crystal  space group  functional  result
Ti3Fe3BeGe2  P-62m  r2SCAN  mass density 6.45 g/cm3; atomization energy per atom 4.82 eV/atom; DOS at the Fermi level 0.472 per eV per atom
LuMg2Rh  Cmcm  r2SCAN  formation energy -0.47 eV/atom
Lu2CdSnO6  R3  r2SCANh  formation energy -2.73 eV/atom
GdTaGe  P4/nmm  r2SCAN  bulk modulus K 108 GPa
Pb2FeO3Br  P4/nmm  r2SCAN+U+rVV10  formation energy -1.34 eV/atom
Li2GeSi  P4/mmm  r2SCAN  mass density 3.25 g/cm3; energy relative to competing phases 94 meV atom⁻¹; atomization energy per atom 3.11 eV/atom; DOS at the Fermi level 0.27 per eV per atom
BeB11C3  Cm  r2SCAN  site magnetic moment (max.) 0.22 μ_B; μ0M 0.00 T; energy of the lowest non-ferromagnetic order relative to the ferromagnetic state -54.7 meV per magnetic atom
RbCoS2  C2/c  r2SCAN  formation energy -0.83 eV/atom
BaLa2TiS5  I4/mcm  PBE  V/N 24.3 A^3/atom
CaNiF5  C2/c  r2SCAN+U  mass density 3.37 g/cm3; energy relative to competing phases -3 meV atom⁻¹
Mn2ReCl7  C2  r2SCAN+rVV10  formation energy -1.22 eV/atom
BiNiReO6  P-1  r2SCAN+U  mass density 6.63 g/cm3